First-principles data

Calculations on TaW2Mo in Imm2 with r2SCAN yield a 400–700 nm absorption cross section per volume of a sphere in water in the small-particle limit of 11 μm²/μm³ and a 700–1350 nm absorption cross section per volume of a sphere in water in the small-particle limit of 4.1 μm²/μm³.